DFT results

ZrSi2O6 in No. 15, temperature: 300 | DFT (r2SCAN) | lattice thermal conductivity in its best direction at 300 K by the Boltzmann equation in r2SCAN: 3.93 W/(m K) | mean lattice thermal conductivity with one isotope of each element at 300 K by the Boltzmann equation in r2SCAN: 3.14 W/(m K) | share of the heat-carrying phonons' scattering that is by four-phonon collisions at 300 K by the Boltzmann equation in r2SCAN: 21.5 % | free path beyond which half of the heat is carried at 300 K by the Boltzmann equation in r2SCAN: 35.9 nm | lattice thermal conductivity along a at 300 K by the Boltzmann equation in r2SCAN: 2.60 W/(m K) | lattice thermal conductivity along b at 300 K by the Boltzmann equation in r2SCAN: 3.93 W/(m K)